| Compound | Symmetry | Case | Functional | Remark | Substitution energy [eV] |
|---|---|---|---|---|---|
| BGSe | Pc, monoclinic | Sb on the Se site (site 7 of 7), 1 in 14 | PBE+D4 | doubtful: it includes the strain energy of another functional's geometry | 1.98 |
| paraelectric antimony sulphoiodide | Pnma, orthorhombic | Te on the I site, 1 in 8 | MACE-MPA-0+D3(BJ) (machine-learned potential) | - | 1.40 |
| Zr2InC MAX phase | - | B on the C site, 1 in 8 | GGA-PBE | doubtful: it includes the strain energy of another functional's geometry | 1.12 |
| half-Heusler titanium nickel stannide | - | Nb on the Ti site, 1 in 8 | PET-OMat-S (machine-learned potential) | - | 0.75 |
| Sc2InN3 | P-3m1, trigonal | Si on the In site, under +3% of biaxial strain in the (0001) plane ({111} on the underlying cubic axes), 1 in 4 | SevenNet-0 (machine-learned potential) | - | -0.26 |
| indium gallium zinc oxide | R3m, rhombohedral | Cd on the Ga site, 1 in 4 | r2SCAN meta-GGA | - | 4.06 |
| TiSnSe4 | P2/m, monoclinic | Ga on the Sn site, 1 in 4 | PET-OMat-S (machine-learned potential) | doubtful: it includes the strain energy of another functional's geometry | 0.23 |
| CoAl6 | R-3m, rhombohedral | Sn on the Al site (site 1 of 3), 1 in 24 | MACE-MPA-0 (machine-learned potential) | - | 1.05 |
| Co23B6 | Fm-3m | Ni substituting for Co (next to 4 Co), 1 in 23 | GGA-PBE | doubtful: it includes the strain energy of another functional's geometry | 0.24 |
| Sn3SSe5 | - | Bi substituting for Se (site 4 of 5) in a sheet, 1 in 15 | PET-OMat-S (machine-learned potential) | - | 1.58 |
| ZrSnSSe3 | Cm, monoclinic | Nb on the Zr site (site 2 of 2), 1 in 6 | GGA-PBE | doubtful: it includes the strain energy of another functional's geometry | 2.00 |
| TiMoS2Se2 | P3m1, trigonal | As on the Se site (next to 3 Ti), 1 in 8 | PET-OMat-S (machine-learned potential) | doubtful: it includes the strain energy of another functional's geometry | 1.70 |
| Mo2SSe2Te | P3m1 | Cl substituting for Te, under +1.6% of biaxial strain in the (0001) plane, 1 in 4 | DFT-LDA | - | -0.53 |
| Sn3S2Se4 | P3m1, trigonal | Br on the Se site (site 4 of 4), 1 in 16 | PET-OMAD-S+D3(BJ) (machine-learned potential) | - | -0.86 |
| yttrium orthoscandate | R32, rhombohedral | N on the O site (site 1 of 2), 1 in 18 | GGA-PBEsol | - | 5.50 |
| elemental phosphorus | Cmce, orthorhombic | substitutional As impurity, 1 in 24 | PBEsol+D3(BJ) | doubtful: it includes the strain energy of another functional's geometry | 0.21 |
| perovskite KMgF3 | Pm-3m | Sb substituting for Mg, 1 in 8 | MACE-MPA-0 (machine-learned potential) | - | 6.42 |
| Zn6S5Se | P3m1, trigonal | Br on the S site (site 4 of 5), 1 in 15 | RPBE | doubtful: it includes the strain energy of another functional's geometry | 1.71 |
| ordered Ge0.125Sn0.875 | P-43m, cubic | In on the Ge site, 1 in 4 | r2SCAN meta-GGA | doubtful: it includes the strain energy of another functional's geometry | -0.31 |
| V3As2Se3 | P-62m, hexagonal | Si on the As site, 1 in 6 | GGA-PBEsol | not the ground state | 0.54 |
| magnesium silicon nitride | P3m1, trigonal | C on the N site (3-fold site), 1 in 18 | PBE+D3 | doubtful: it includes the strain energy of another functional's geometry | 2.50 |
| NaLiSn4As4 | P-1 | Ga substituting for Sn (site 1 of 2), 1 in 12 | GGA-PBE | - | 0.09 |
| MnNiTi2O6 | R3 | Au substituting for Ni, 1 in 4 | GGA-PBE | - | 2.60 |
| SnSi5 | P3m1, trigonal | As on the Si site (site 2 of 5), 1 in 20 | DFT-LDA | - | 0.34 |
| Ti2PtNiSi2 | Pmn21 | Ag substituting for Pt, 1 in 4 | GGA-PBEsol | - | 2.45 |
| BiSbSeTe2 | - | Pb on the Bi site in a sheet, 1 in 4 | GGA-PBE | doubtful | 0.48 |
| Si3Ge2Sn | P3m1, trigonal | B on the Si site (next to 3 Si and 1 Sn), 1 in 12 | GGA-PBE | doubtful | 0.76 |
| SnGe2SeTe2 | P3m1, trigonal | Br on the Se site, 1 in 4 | GGA-PBE | - | 0.47 |
| InGaMgO4 | R3m, rhombohedral | Cd on the In site, 1 in 4 | r2SCAN meta-GGA | - | 3.22 |
| InGaAl2N4 | Pm | Hg substituting for Ga, 1 in 4 | GGA-PBEsol | - | 4.54 |
| SrPd2As2 | I4/mmm, tetragonal | Ba on the Sr site, 1 in 5 | GGA-PBEsol | - | 0.12 |
| SnSSe | P3m1 | P substituting for S (site 1 of 2), 1 in 8 | PBE+D3 | doubtful: it includes the strain energy of another functional's geometry | 1.68 |